First-principles data

compound  symmetry  system  theory  remark  result
antiferrodistortive STO  -  La-for-Sr substitution, defect charge of +1  r²SCAN  such values missed their lab check  average change in oxygen 1s binding energy from its perfect-crystal value for 3 atoms 2.6 Å from the defect center (initial-state approximation) 0.05 eV; average change in oxygen 1s binding energy from its perfect-crystal value for 4 atoms 2.7 Å from the defect center (initial-state approximation) 0.03 eV; average change in oxygen 1s binding energy from its perfect-crystal value for 3 atoms 2.8 Å from the defect center (initial-state approximation) 0.02 eV; average change in oxygen 1s binding energy from its perfect-crystal value for 2 atoms 2.9 Å from the defect center (initial-state approximation) 0.00 eV; ΔEB(O 1s) w.r.t. perfect bulk (initial-state approx., 1 atom, 4.8 Å from defect center) 0.05 eV
amorphous InGaZnO4 of low density (5.53 g/cm³)  -  Zn atom (bonded to 3 O; to 4 O without the defect; 2.94 Å from the defect) at interstitial H (charge -1; as a hydroxyl; nearest metals Ga at 2.3 Å, Zn at 2.6 Å, In at 2.8 Å, In at 2.8 Å and Zn at 2.9 Å)  HSE06 on r2SCAN geometries  such values missed their lab check; a learned potential made the glass; it may ionize in a larger cell; metals trap two of the electrons, and in HSE06 such forms are almost never as stable as charge +1; includes a lasting rearrangement of the glass  nuclear quadrupole coupling constant C_Q of ⁶⁷Zn 59.1 MHz
ZnMe2 adsorbed on Si(100)-(2×1), with one OH and one H on each dimer, and every OH on the same side of the row  -  molecularly adsorbed at 0.85 per nm²  HSE06-D3//r2SCAN+rVV10  not checked against measurements  adsorption energy (negative if bound) -0.57 eV
reaction Ru(C6H6)(chd)* → Ru(chd)* + C6H6* on Ru(0001) precovered with 10.1 H per nm²  -  1.59 nm² cell, chd: 1,3-cyclohexadiene  r2SCAN+rVV10//rev-vdW-DF2  the same calculation in rev-vdW-DF2 missed its lab check on clean surfaces' barriers; the search may have missed a lower arrangement of the layer; the path may rise further; any barrier to entering the layer is left out; only an estimate, as no saddle converged  apparent activation barrier, referenced to the gas-phase reactant -1.01 eV
the reaction Si3H8* + F* → SiH3SiH2SiH2* + HF* on Si-terminated TaSi2(10-12)  -  -  optB88-vdW//rev-vdW-DF2  the same calculation in rev-vdW-DF2 missed its lab check; a lower path, on which other bonds change too, may exist; only an estimate, as no saddle converged  ΔE‡ from the separately adsorbed reactants 1.91 eV
fragmentation of surface-bound CH₃C(C)CH₂ into surface-bound CH₂CC and CH₃ on the (001) face of beta-Mo₂N terminated by molybdenum and nitrogen  -  -  harmonic transition-state theory on RPBE//rev-vdW-DF2  -  log10 of the forward rate coefficient in s⁻¹ at 200 °C 2.2; log10 of the forward rate coefficient in s⁻¹ at 300 °C 4.2; log10 of the forward rate coefficient in s⁻¹ at 400 °C 5.5
MoSi₂ (molybdenum disilicide)  I4/mmm  free-standing (001) slab, 0.78 nm thick,, 6 atomic layers thick, terminated on each side by Si 1.29 Å above the next Mo plane before relaxation, ordered top-side F adsorption at 9.7×10¹⁴ atoms/cm², [110] transport at 300 K  PBEsol on rescaled r2SCAN geometries  not checked against measurements  ballistic conductance normalised to width 5.75 G₀/nm; area-normalized ballistic conductance 0.571 ×10¹⁵ S/m²; specific ballistic conductance (G/A) divided by its bulk value 4.69; σ/σ_bulk (same constant τ) 3.22
a-In–Ga–Zn–O with cation ratio In:Ga:Zn = 1:1:4  -  Zn atom (bonded to 4 O; 3.50 Å from the defect) at an O vacancy (charge 0; the missing O was bonded to 1 In, 1 Ga and 1 Zn; nearest metals Ga at 1.4 Å, Zn at 1.5 Å, In at 2.8 Å, Ga at 3.3 Å and Zn at 3.5 Å)  r²SCAN  not checked against measurements; a learned potential made the glass; with the core hole its sign may differ  initial-state Zn 1s core-level binding energy shift relative to the Zn average in the defect-free film 0.26 eV; ΔEB(Zn 1s, initial state) with respect to the same site in the defect-free cell -0.02 eV
reaction Cu(dmap)2* → Cu(CH3N(CH3)CH2CH(CH2)O)(dmap)* + H* on Al-terminated θ-CuAl2(001) precovered with 5.5 CH3 per nm²  -  1.83 nm² cell, dmap: 1-dimethylamino-2-propoxide  rev-vdW-DF2  the surface itself rearranges; the layer rearranges into a higher form than its reference, and a lower one may exist  C-H bond length in the transition state (breaking bond) 1.68 Å; abs(ν_imag) at the TS, rigid slab 1095 cm-1; q_Bader(ads) at the TS -2.73 e; zero-point energy correction to the forward activation energy -0.20 eV
fluorite calcium fluoride  -  Ru in an interstitial position  HSE06  a lower state may be missing; less sure for a partly filled d or f shell; a charge may not be stable; the host's gap may be too narrow; this method missed its lab check  ε(0/1-) − Ev 8.23 eV; Ec − ε(0/1-) 1.21 eV; ε(1-/2-) − Ev 8.24 eV; Ec − ε(1-/2-) 1.21 eV; ε(2-/3-) − Ev 9.21 eV; Ec − ε(2-/3-) 0.23 eV
O interstitial in 1:3:6 (In:Ga:Zn) amorphous In-Ga-Zn oxide  -  site where the 0 charge state forms a peroxide anion, each O coordinated to two Zn, at 1.96 and 1.98 Å for one O and 2.01 and 2.07 Å for the other  r²SCAN  a learned potential made the glass; not checked against measurements, and a related check on crystals missed; one site in one model; includes a lasting rearrangement of the glass  ε(0/2-) − Ev 0.63 eV
MoI₂(a) → MoI(a) + I(a) on the Mo(110) surface with a preadsorbed oxygen density of 6.2 atoms/nm²  -  surface cell area 1.12 nm²  harmonic transition-state theory on RPBE//rev-vdW-DF2  the layer rearranges into a higher form than its reference, and a lower one may exist  log10 of the forward rate coefficient in s⁻¹ at 200 °C 7.9; log10 of the forward rate coefficient in s⁻¹ at 300 °C 8.7; log10 of the forward rate coefficient in s⁻¹ at 400 °C 9.3; base-10 logarithm of the per-site reverse rate constant in s⁻¹ at 300 °C and unit coverages 12.7
gas-phase dissociation WCp(CO)2 → WCp(CO) + CO  -  -  ωB97M-V//ωB97X-D3(BJ)  not checked against measurements; a ground state's spin is unsure  ΔE_diss(0 K) 2.35 eV
bulk ScF3  Pm-3m  etch reaction ScF3(s) + 2 NH3(g) → ScF3(NH3)2(g)  HSE06-D3(BJ)//r2SCAN+rVV10  only r2SCAN+rVV10 has a lab check's verdict  overall reaction energy, normalised to the number of atoms removed 1.19 eV
monoclinic ZrO₂ (P21/c) alloyed with Sc and Ta at 12.5% and 12.5% of the metal sites, respectively  -  zero stress, one Zr₂₄Sc₄Ta₄O₆₄ special quasirandom structure (SQS)  r2SCAN+rVV10  not checked against measurements  arithmetic mean of the Voigt and Reuss bulk moduli 169 GPa; Hill shear modulus, GH 93 GPa
m-HfO₂ (1̄11) slab in vacuum (P21/c, 3 cation layers)  -  clean slab with optimized in-plane lattice vectors, areas as cleaved  HSE06 on r2SCAN+rVV10 geometries  this method missed its lab check; the k-mesh can miss a band edge  ionization energy (IE) from the bulk VBM to the mean vacuum level of the two faces 7.97 eV